Computed values

- rhombohedral Sr$_4$CaAl$_9$ in R$\bar{3}$m, O$_{\mathrm{i}}^{0}$ defect, 28-atom simulation cell: r²SCAN density of states N(E) averaged over approximately E$_F$ ± 0.4 eV 0.378 states/eV per atom
- Pb2SnSSe2 in Imm2, (100) surface, 8.5 Å film: r²SCAN E$_{vac}$ − E$_{VBM}$ 4.55 eV
- Cd7S4Se3 in R3m, neutral Se vacancy (site 3 of 3), 42-atom cell: GGA-PBEsol average outward relaxation of the first-neighbor shell around the defect -0.524 Å, maximum displacement of a host atom from its unrelaxed position 0.771 Å
- monoclinic ScBi$_3$Se$_6$ in P2$_1$/m: GGA-PBEsol a 11.75 Å, cell parameter along the b axis 3.983 Å, lattice parameter c 11.89 Å, crystal density 7.110 g/cm³, mean nearest-neighbour distance 2.782 Å, conventional-cell β 106.0 °